Computed values

OH-terminated α-cristobalite SiO₂(101) with 4.9 single Si-OH groups per nm², band of the C-O stretch of CO bonded to Ru (the higher in wavenumber of 2 such; one mode per cell) at the reacting site after the step O-Ru(C5H5)(CO)2* + H2O → O-Ru(OH)(CO)2* + CpH (earlier: RuCpEt(CO)2 binds at O-H and loses Et as C2H6), 1.6 nm² surface cell by PBEsol (remark: such values missed their lab check in r2SCAN+rVV10; the product may have lower forms) => harmonic normal-mode frequency 2100 cm-1
the reaction Mo(PF3)6* → Mo(PF3)5* + PF3* on Mo(110) precovered with 3.4 I per nm², 1.75 nm² cell by r2SCAN+rVV10//rev-vdW-DF2 (remark: the same calculation in rev-vdW-DF2 missed its lab check on clean surfaces' barriers; the barrier may be too high, as the path starts above the reactants' lowest state; only an estimate, as no saddle converged; it binds differently on the clean surface; the clean surface's cell may differ in width; the clean surface's value is doubtful) => TS energy shift, covered minus clean surface, gas-referenced 0.87 eV
gaseous Ru(O2CH)3, name: tris(formato)ruthenium by binary-encounter-Bethe (BEB) theory on G0W0 levels//ωB97X-D3(BJ) (remark: not checked against measurements) => peak electron-impact total ionization cross section (TICS) 20.8 Å², electron energy at which the ionization cross section peaks 92 eV
gallium antimonide, Ta substituting for Ga, neutral defect with 2 unpaired electrons, concentration 1 × 10²⁰ cm⁻³, T = 300 K, RTA by r2SCAN + T-matrix and Boltzmann transport (remark: this method missed its lab check; leaves out scattering by the defect's spin or reorientation) => phonon frequency f_50 at 50% of the accumulated κ_ph 1.1 THz, cutoff phonon mean free path for 50% accumulation of κ_lat 290 nm
ZnO (space group P63mc) doped with 1.2×10²¹ cm⁻³ Bi (2.78% of the Zn sublattice), without spin-orbit coupling, periodic arrangement of neutral dopant atoms, undoped bulk r2SCAN cell dimensions by r2SCAN (remark: the same calculation in HSE06 missed its lab check) => optical effective mass along the c axis (undoped host, rigid bands, same electron concentration) 0.457 m₀, optical effective mass normal to c of the undoped host at the same electron density in the rigid-band approximation 0.477 m₀
oxygen vacancy with an added fluorine atom near the interface of monoclinic HfO₂(001) deposited on amorphous SiO₂, at a depth of 0.8 Å in monoclinic HfO₂ from interface 2 by HSE06 (remark: one site in one model) => total spin magnetic moment (q = 0) 1 μB, closest-neighbor bond length of the F atom, to Hf, charge state 0 2.048 Å, Q(F) from IAO analysis, charge state 0 -0.44 e, max. Hirshfeld spin per atom (Hf, q = 0) 0.46 μB
cubic trimolybdenum silicide [Pm3̄n, #223], Fe diffusion via vacancies, on the Mo sublattice, in a pair with one Mo vacancy by optB86b-vdW on r2SCAN geometries (remark: not checked against measurements; an upper bound; activation energies built on it missed their lab check) => activation energy for migration in three dimensions 2.17 eV, peak energy of the highest impurity–vacancy exchange step, measured from the most strongly bound impurity–vacancy pair 1.61 eV
amorphous multicomponent oxide with In, Ga and Zn cations in a mole ratio of 2:1:3, In atom (bonded to 5 O at 2.07 to 2.26 Å), pristine, quenched model 7 by r2SCAN with semicore states (remark: such values missed their lab check, which had only other elements; a learned potential made the glass) => indium-115 quadrupolar coupling C_Q 195 MHz
nitrided SiO2 on the polar faces of 4H-SiC, Si atom (bonded to 1 H at 1.48 Å and 3 C at 1.87 to 1.90 Å; bonded to the added H; 0.7 Å into the 4H-SiC from the interface at the Si face (0001) of 4H-SiC) at an O vacancy with added 2 H (charge 0; 1.3 Å into the amorphous SiO2 from the interface at the Si face (0001) of 4H-SiC) in a stack by PBEsol ΔSCF on HSE06 geometries (remark: atoms' shifts narrowly missed their lab check; one small model of the interface; the frozen core made Si's shifts 12% too large in test molecules) => ΔE_B(Si 2p) relative to the mean E_B inside the 4H-SiC without the defect -0.23 eV, Si 2p core-level shift in the initial-state approximation, relative to the average for atoms inside the 4H-SiC in the absence of the defect -0.45 eV, core-hole relaxation contribution to the Si 2p chemical shift vs. the defect-free 4H-SiC interior average 0.22 eV
chlorine-passivated Si₀.₅Ge₀.₅(100)-2×1 surface with a single Cl bonded to every dimer atom, etch step (*Ge)GeCl3 + HCl(g) → *GeH + GeCl4(g) (HCl breaking the last Ge-Ge back bond; once the site has reacted with 2 Cl2), Ge–Cl = 2.17/2.17/2.18 Å and Ge–Ge = 2.57 Å at the reacting Ge before scission of its 2.57 Å bond, 1.22 nm² supercell by rev-vdW-DF2//r2SCAN+rVV10 (remark: not checked against measurements; includes the strain of a crowded layer; may include the relief of strain in an etched pit; one random arrangement of the alloy) => ΔE (separated reactants → separated products) -1.22 eV, ΔE (separated reactants → adsorbed products) -1.53 eV, E_des of the gaseous product 0.31 eV
beta-silicon nitride, Pd substituting for Si, charge -2, spin 1, about Cs symmetry, nucleus: Pd with 4 N at 2.03 to 2.06 Å, part of the defect and with the most spin by PBEsol on HSE06 geometries => atomic spin population (Voronoi partitioning) 1.089 electrons
wurtzite GaN [P63mc], Na on Ga's site, charge -1, Cs but nearly C3v symmetry, local vibrational mode: the 3rd highest of 8, mostly of atoms other than the defect's Na by r2SCAN (remark: a nearby empty level may soften the modes too much; may lie within the host's longitudinal optical band) => mode frequency (harmonic) 758 cm-1